When B2 YCu is calculated with optB86b-vdW, the density of states within about 0.2 eV of the Fermi level is 0.591 states/eV per atom and the mean Fermi velocity is 5.794 10⁵ m/s.
We ran r2SCAN on N1 Sb1 Si1 Sn1 (#156) (4 GPa) and found that its density of states within about 0.2 eV of the Fermi level is 0.149 states/eV per atom.
We ran PBEsol on AgNi4In (P-6m2) (remark: doubtful) and found that its density of states within about 0.2 eV of the Fermi level is 0.837 states/eV per atom.
When Cu2 O4 Sn1 Zn1 (#99) (3 GPa) is calculated with PBE+D3(BJ), the density of states within about 0.2 eV of the Fermi level is 0.304 states/eV per atom.
We ran PBEsol on TiTaO4 (Cmmm) and found that its density of states within about 0.2 eV of the Fermi level is 0.538 states/eV per atom and its spin polarisation near the Fermi level is 37.80 %.
We ran PBEsol+D3+SOC on C1 Ge3 (#156) (4 GPa) and found that its density of states within about 0.2 eV of the Fermi level is 0.173 states/eV per atom.
We ran PBE on C1 N2 Nb3 (#164) (-2.4% (0001) biaxial strain) and found that its density of states within about 0.2 eV of the Fermi level is 0.432 states/eV per atom.
We ran PBE on NiO (Fm-3m) (at 20 GPa) (remark: doubtful) and found that its density of states within about 0.2 eV of the Fermi level is 0.879 states/eV per atom and its mean Fermi velocity is 4.278 10⁵ m/s.
We ran PBE on RbKRe4As4 (C2/m) (+1% biaxial strain in the (010) plane) and found that its density of states within about 0.2 eV of the Fermi level is 0.495 states/eV per atom.
We ran rev-vdW-DF2 on CdSiO2 (P-6m2) and found that its density of states within about 0.2 eV of the Fermi level is 0.055 states/eV per atom.
We ran PBE on C54 titanium disilicide (#70) (+2.4% (001) biaxial strain) and found that its density of states within about 0.2 eV of the Fermi level is 0.371 states/eV per atom, its energy relative to the unstrained cell is 14.70 meV/atom and its mean in-plane stress, positive in tension is 6.517 GPa.
When Hf2TiNb2N5 (Immm) is calculated with LDA (VWN), the density of states within about 0.2 eV of the Fermi level is 0.433 states/eV per atom.
When Al2 Ga1 (#164) (-1.2% (0001) biaxial strain) is calculated with PBEsol, the density of states within about 0.2 eV of the Fermi level is 0.385 states/eV per atom, the mean Fermi velocity is 13.52 10⁵ m/s and the energy relative to the unstrained cell is 2.975 meV/atom.
We ran LDA on C2 Ta1 V1 W1 (#160) and found that its density of states within about 0.2 eV of the Fermi level is 0.598 states/eV per atom.
We ran PBEsol on Nb1 O6 Ru1 Sr2 (#123) (3 GPa) (remark: doubtful) and found that its density of states within about 0.2 eV of the Fermi level is 0.277 states/eV per atom, its spin polarisation near the Fermi level is -2.66 % and its largest spin moment on one atom is 0.414 μB.
When Ca2 O6 Sn1 Ta1 (#123) (2.5 GPa) is calculated with PBE, the density of states within about 0.2 eV of the Fermi level is 0.401 states/eV per atom.